Computed values

compound	space group	system	functional	remark	result
RhSi	No. 62	bromine at an interstitial site (Br_{i}), Br on the Si site with the host atom pushed off it, p(Br2) = 1 bar, assuming no compound formation	r2SCAN	not checked against measurements; the lowest interstitial has a host atom off its site, which may take a high barrier to reach; the small cell strains the interstitial, raising its energy	log10 of the solubility in Br atoms per host atom (100 °C) -80.3; log10 of the solubility in Br atoms per host atom (400 °C) -46.5; log10 of the solubility in Br atoms per host atom (800 °C) -30.8
Si(110) slab with H atoms on the remaining surface sites	-	band of the Si-H stretch of SiH bonded to Ge and two Si (one mode per cell) at the reacting site after the step BH3(g) → BH2* + H* (at two bonded surface atoms (bare Ge and bare Ge)), supercell cross-section 1.3 nm²	r2SCAN+rVV10	the product may have lower forms	mean length of the stretching bonds 1.493 Å; Cartesian force constant between the bond's two atoms (along the bond) 16.0 eV/Å²
solid Gd(thd)3(bipy)	-	molecular crystal, sp. gr. P-1, Z(primitive) = 2, assumed isotypic with the Dy analogue	r2SCAN-D4//rev-vdW-DF2	the same calculation in rev-vdW-DF2 missed its lab check on differences between like compounds	static sublimation energy (no vibrations) 183.9 kJ/mol; sublimation enthalpy at 298 K 179.6 kJ/mol; D4 dispersion part of the static sublimation energy 138.5 kJ/mol
(0001) face of alpha-phase Al2O3, hydroxylated to 5.1 terminally bound and 5.1 bridge-bonded OH per nm²	-	O atom (bonded to H and C, and to Al of the surface; donating an H bond to O) of intact adsorbed MeOH, adsorbed at an areal density of 0.73/nm²	PBEsol ΔSCF on r2SCAN+rVV10 geometries	not checked against measurements; a bond of the surface opens	core-level O 1s binding-energy shift (relative to O bonded to H and C in gaseous MeOH) 0.85 eV
N2H4* + F* → NH2NH* + HF* on Rh(111) predosed to 9.9 F per nm²	-	cell cross-section 1.01 nm^2	harmonic transition-state theory on r2SCAN+rVV10//rev-vdW-DF2	the same calculation in rev-vdW-DF2 missed its lab check on clean surfaces' barriers; the slab's lower magnetic state isn't used	log10 of the forward rate constant in s⁻¹ (200 °C, per site at unit coverages) 6.2; log10 of the forward rate constant in s⁻¹ (300 °C, per site at unit coverages) 7.4; log10 of the forward rate constant in s⁻¹ (400 °C, per site at unit coverages) 8.3
individual F atom on an uncovered TaC(100) substrate	-	-	r2SCAN+rVV10	this method missed its lab check on barriers	hopping diffusion barrier in the easiest direction 1.208 eV
gaseous Pd(PF3)2	-	name: bis(trifluorophosphine)palladium	binary-encounter-Bethe (BEB) theory on G0W0 levels//ωB97X-D3(BJ)	not checked against measurements	total electron-impact ionization cross section at 70 eV 17.7 Å²; total electron-impact ionization cross section at 100 eV 18.4 Å²; total electron-impact ionization cross section at 200 eV 16.3 Å²; total electron-impact ionization cross section at 500 eV 10.5 Å²; total electron-impact ionization cross section at 1000 eV 6.61 Å²
AlN(10-10), with one NH2 on each top Al and one H on each top N	-	surface N atom (bonded to 2 H and Al, and to Zr of the adsorbate; donating an H bond to N; 0.1 Å above the adsorbate-free surface's top heavy atom) beside the adsorbed product of the step N-H* + ZrCp(NMe2)3 → N-Zr(C5H5)(NMe2)2* + HNMe2, coverage 1.08 per nm²	HSE06 ΔSCF on r2SCAN+rVV10 geometries	its lab check passed, but had no case like this; the product may have lower forms	core-level N 1s binding energy (from the vacuum level of the adsorbate-free surface, calibrated to one measured line) 402.13 eV; core-level N 1s binding-energy shift (relative to the substrate's own line) 1.19 eV
HfZrO4	Pc	Al on Hf's site next to Ti on Hf's site, polar orthorhombic phase, Hf and Zr in alternate (001) planes, charge -2, spin 1/2, about C1 symmetry, nucleus: Zr with 7 O at 2.05 to 2.24 Å, 3.39 Å from the atom with the most spin	HSE06	hardly checked against measurements for such a metal; the isotropic part is numerically unsure by about 3 MHz; the isotropic part lacks core polarization	isotropic ⁹¹Zr hyperfine coupling a -8.40 MHz
one Re atom on substrate-free monolayer 1H-MoSe2 with a Mo-centred vacancy complex that includes all six Se neighbours, three from each face	-	at its adsorption site	r2SCAN+rVV10	this method missed its lab check	distance from the sheet's mid-plane 0.36 Å
amorphous phase of In-Ga-Zn-O with 1:2:1 cation stoichiometry	-	O atom (bonded to 2 Ga and 1 Zn; 2.95 Å from the defect) at interstitial H (charge +1; as a hydroxyl; nearest metals Ga at 2.5 Å, In at 2.7 Å, In at 3.0 Å, Zn at 3.0 Å and Ga at 3.1 Å)	r2SCAN	not checked against measurements; a learned potential made the glass; without the cell's charged background, about 0.2 eV higher per unit of positive charge; with the core hole its sign may differ	initial-state O 1s binding-energy shift (relative to its element's mean in the defect-free film) 0.26 eV; initial-state O 1s binding-energy shift (relative to the same atom without the defect) 0.14 eV
N dangling bond (backed by two Si) near the interface of Si3N4 on GaN(1-100)	-	3.4 Å into the amorphous Si3N4 from interface 2, total charge 0, reaction: N• + H2 → N-H + H	HISS	one path at one site in one model; not checked against measurements	reaction energy from separated reactants to separated products -0.42 eV
amorphous phase of In-Ga-Zn-O with 1:3:2 cation stoichiometry	-	Ga atom (with a share of the trapped electrons; neighbours O at 1.87, 1.90 and 1.94 Å; nearest metal Ga at 2.66 Å; 1.6 Å from the defect) at an O vacancy (charge 0; the missing O was bonded to 2 Ga and 1 Zn; nearest metals Ga at 1.5 Å, Ga at 1.6 Å, Zn at 1.9 Å, Ga at 3.5 Å and Zn at 3.5 Å)	r2SCAN	not checked against measurements; a learned potential made the glass; with the core hole its sign may differ	initial-state Ga 1s binding-energy shift (relative to its element's mean in the defect-free film) 0.72 eV; initial-state Ga 1s binding-energy shift (relative to the same atom without the defect) 0.31 eV
Ge dangling bond (backed by two Ge and one Si) with B in place of the Ge near the interface of SiO2 on relaxed Si0.25Ge0.75(001)	-	located in Si0.25Ge0.75, interface 2 at a distance of 0.5 Å	HSE06	one site in one model; this method missed its lab check	transition level above valence band of Si0.25Ge0.75 (0/-1) 0.49 eV
RuO2	No. 136	nitrogen at an interstitial site (N_{i}), most stable site: N substituting for O with the O atom pushed out, N with 1 O neighbours, O atoms relaxed off their lattice sites, relative to gaseous N2	r2SCAN	not checked against measurements; run without spin, though r2SCAN would give the crystal moments	solution energy (without zero-point energy) 3.94 eV; solution energy (with zero-point energy) 3.98 eV
(0001) LaF3	-	ligand transfer F* + SnCl4 → Cl* + SnFCl3, which hands Cl to a top La atom (originally bonded to 9 F), 1.33 nm^2 surface supercell	r2SCAN+rVV10	not checked against measurements	adsorption energy before reaction (negative if bound) -1.29 eV; reaction energy (from the separated reactants to the separated products) 0.17 eV; reaction energy (from the separated reactants to the adsorbed products, before desorption) -1.19 eV; desorption energy of the gaseous product 1.36 eV